At the rev-vdW-DF2 level, Al2TeSe [P3m1] shows a bulk elastic modulus of 27 GPa.